Simulation summary

* MoCr5AlGa (Pmm2, no. 25), ε_biax = -2.4% in the (001) plane: r²SCAN DOS near E_F (about ±0.2 eV) 0.654 states/eV per atom, strain energy 22.30 meV per atom, direction-averaged in-plane stress σ_ip (positive for tension) -12.46 GPa
* AlBiSe (Pnma, no. 62): evGW0@PBEsol calculated E_g^dir 1.473 eV, 50th-percentile optical transition energy 4.196 eV
* L12 PtNi3 (Pm-3m), +2% biaxial strain in the (111) plane, other dimensions held: PBEsol+SOC DOS near E_F (about ±0.2 eV) 1.707 states/eV per atom, maximum atom-resolved spin moment 0.670 Bohr magnetons, max. abs. orbital moment on a single atom 0.110 Bohr magnetons
* PdPt3Si4 (P-1, no. 2): rMS-RPBEl (remark: doubtful: it includes the strain energy of another functional's geometry) ΔE vs. Pm order -2.204 meV per atom
* NaCuI6 (P-1, no. 2): r2SCAN+SOC formation energy -0.56 eV atom⁻¹
* Ag2Cu2Zn (R-3m, no. 166): PET-OMat-S (machine-learned potential) lowest zone-center optical phonon frequency (negative if imaginary) 39.61 cm-1
* Ga8Se5S3 (P3m1), at 1 GPa: MACE-MPA-0+D3(BJ) (machine-learned potential) volume 23.3 A^3/atom
* MgHCl (P63/mmc, no. 194), ε_biax = +0.75% in the (11-20) plane: B3LYP calculated E_gap 4.66 eV
* ordered Sc2Te0.75Se0.25 (Amm2, no. 38): r²SCAN volume 21.9 A^3/atom
* Rb3RhO4 (I4/mmm, no. 139), ε_[100] = -2%, uniaxial: v2-sregTM net spin moment 0.25 μB per atom
* Ca2Cu2BiSb (P-4m2, no. 115): BEEF-vdW volume 25.0 A^3/atom
* ScNbO4 (Cmmm, no. 65): HLE16 average high-frequency dielectric constant 5.685, n_avg (long-wavelength limit, mean over directions) 2.384